Computed values

Task: estimate the HSE06-D3(BJ)//r²SCAN+rVV10 result for the reaction O-[C6H15Si]* + MoO2Cl2 → O-MoOCl2(O[C6H15Si])* at a full inhibitor layer of butyl(dimethylamino)dimethylsilane (bound by SiMe2(nBu)(NMe2) + H* → SiC6H15* + C2H7N; 2.1 per nm²), less one molecule per cell, on amorphous SiO2 with 4.1 OH per nm² (1.45 nm² cell) (remark: not checked against measurements; an unconfirmed saddle; one patch of a glass that a learned potential made; the slab has a lower form).
Answer: transition-state energy referenced to the reactants at infinite separation 0.79 eV and activation barrier from the adsorbed state 1.58 eV